With r2SCAN on HSE06 geometries, we obtain for the V_{Si}–H_{i} complex in low quartz (O2Si) (charge 0, spin 1/2, about C1 symmetry, nucleus: O with 1 O at 1.33 Å, part of the defect and with the most spin) a ¹⁷O quadrupole coupling constant of 20.1 MHz and a Voronoi spin population of the atom of 0.710 electrons.

With r2SCAN on HSE06 geometries, we obtain for the point defect Ag_{Zn} in OZn (charge 0, spin 1/2, about C3v symmetry, nucleus: O with 4 Zn at 1.98 to 2.00 Å, 3.17 Å from the atom with the most spin) a ¹⁷O quadrupole coupling constant of 0.15 MHz and a Voronoi spin population of the atom of 0.004 electrons.

Calculations on the point defect Fe_{Hf} in monoclinic HfO2 (charge +2, spin 3, about C1 symmetry, nucleus: O with 1 Fe at 1.80 Å and 2 Hf at 2.16 to 2.18 Å, 1.8 Å from the atom with the most spin) with r2SCAN on HSE06 geometries (remark: a lower, rearranged state exists) yield a ¹⁷O quadrupole coupling constant of -4.20 MHz and a Voronoi spin population of the atom of 0.185 electrons.

Calculations on the Mg_{Al}–H_{i} complex in alpha-Al2O3 (charge +2, spin 1, about C1 symmetry, nucleus: O with 3 Al at 1.88 to 2.00 Å, 2.72 Å from the atom with the most spin) with r2SCAN on HSE06 geometries yield a ¹⁷O quadrupole coupling constant of -10.7 MHz and a Voronoi spin population of the atom of 0.691 electrons.

Calculations on the point defect V_{Sn} in cassiterite (O2Sn) (charge -2, spin 1, about Ci symmetry, nucleus: O with 3 Sn at 2.07 to 2.08 Å, 2.63 Å from the atom with the most spin, mean of 2 alike) with r2SCAN on HSE06 geometries (remark: this charge is never the stable one) yield a ¹⁷O quadrupole coupling constant of 5.28 MHz and a Voronoi spin population of the atom of 0.079 electrons.

Calculations on the F_{O}–F_{i} complex in GaInO4Zn (P2/m) (Ga and Zn ordered in rows, charge +2, spin 1, on the O site with 2 Ga and 2 Zn at a mean 1.99 Å, about C1 symmetry, nucleus: O with 1 Ga at 1.90 Å and 2 Zn at 2.00 Å, 6.61 Å from the atom with the most spin) with r2SCAN on HSE06 geometries (remark: the defect's images may have set the spin's place) yield a ¹⁷O quadrupole coupling constant of -5.61 MHz and a Voronoi spin population of the atom of 0.406 electrons.

Calculations on the V_{O}–V_{O} complex in A-La2O3 (charge -3, spin 3/2, on the O site with 4 La at a mean 2.39 Å and the O site with 4 La at a mean 2.39 Å, about C2h symmetry, nucleus: O with 4 La at 2.33 to 2.44 Å, 4.6 Å from the atom with the most spin, mean of 4 alike) with DD-PBE0 on HSE06 geometries (remark: the ground state is unsure; the sign means little, as η is near 1) yield a ¹⁷O quadrupole coupling constant of 0.70 MHz.

Calculations on the point defect Fe_{Hf} in HfO4Zr (Pc) (polar orthorhombic phase, Hf and Zr in alternate (001) planes, charge -1, spin 5/2, about C1 symmetry, nucleus: O with 2 Zr at 2.10 to 2.23 Å, 1 Fe at 2.17 Å and 1 Hf at 2.24 Å, 2.17 Å from the atom with the most spin) with r2SCAN on HSE06 geometries yield a ¹⁷O quadrupole coupling constant of -1.76 MHz and a Voronoi spin population of the atom of 0.095 electrons.

Calculations on the O_{i}–O_{i} complex in monoclinic O2Zr (charge +1, spin 1/2, about C1 symmetry, nucleus: O with 3 Zr at 2.07 to 2.15 Å and 1 O at 2.24 Å, 2.24 Å from the atom with the most spin) with r2SCAN on HSE06 geometries yield a ¹⁷O quadrupole coupling constant of -1.71 MHz and a Voronoi spin population of the atom of 0.168 electrons.

Calculations on the point defect Mg_{In} in c-In2O3 (charge 0, spin 1/2, on the In site with 6 O at a mean 2.19 Å, about C2 symmetry, nucleus: O with 1 Mg at 2.09 Å and 3 In at 2.22 to 2.49 Å, with the most spin, mean of 2 alike) with r2SCAN on HSE06 geometries (remark: a lower, rearranged state exists) yield a ¹⁷O quadrupole coupling constant of -6.80 MHz and a Voronoi spin population of the atom of 0.443 electrons.

With r2SCAN on HSE06 geometries, we obtain for Cu on Ti's site in anatase TiO2 (I41/amd) (charge +1, spin 2, about Cs symmetry, nucleus: O with 1 Cu at 2.04 Å and 2 Ti at 2.08 to 2.15 Å, 2.04 Å from the atom with the most spin) (remark: a lower, rearranged state exists) a ¹⁷O quadrupole coupling constant of -11.5 MHz and a Voronoi spin population of the atom of 0.943 electrons.

Calculations on the point defect Al_{Si} in HfO4Si (I4_1/amd) (charge +1, spin 1, about C2 symmetry, nucleus: O with 1 Si at 1.63 Å and 2 Hf at 2.13 to 2.27 Å, 2.77 Å from the atom with the most spin, mean of 2 alike) with r2SCAN on HSE06 geometries (remark: a lower, rearranged state exists) yield a ¹⁷O quadrupole coupling constant of -2.24 MHz and a Voronoi spin population of the atom of 0.049 electrons.

With r2SCAN on HSE06 geometries, we obtain for the point defect V_{Y} in cubic O3Y2 (Ia-3) (charge 0, spin 1/2, on the Y site with 6 O at a mean 2.28 Å, about C2 symmetry, nucleus: O with 1 O at 1.32 Å and 2 Y at 2.57 to 2.61 Å, with the most spin, mean of 2 alike) (remark: the sign means little, as η is near 1) a ¹⁷O quadrupole coupling constant of 14.7 MHz.

Calculations on the point defect V_{O} in zircon (O4SiZr) (charge -1, spin 1/2, about Cs symmetry, nucleus: O with 1 Si at 1.61 Å and 2 Zr at 2.20 to 2.21 Å, 2.21 Å from the atom with the most spin, mean of 2 alike) with r2SCAN on HSE06 geometries (remark: the sign means little, as η is near 1) yield a ¹⁷O quadrupole coupling constant of -2.62 MHz.

Calculations on the point defect Co_{Ga} in monoclinic Ga2O3 (charge +1, spin 1/2, on the Ga site with 6 O at a mean 2.00 Å, about Cs symmetry, nucleus: O with 1 Co at 1.87 Å and 2 Ga at 1.87 to 1.99 Å, 1.87 Å from the atom with the most spin, mean of 2 alike) with DFT-HSE06 (remark: the sign means little, as η is near 1) yield a ¹⁷O quadrupole coupling constant of 6.85 MHz and an electric field gradient asymmetry parameter of 0.95.